Calculated properties

r2SCAN+rVV10 predicts that GeSbS₃ (space group R3̄) has a net spin moment of 0.00 μB per atom.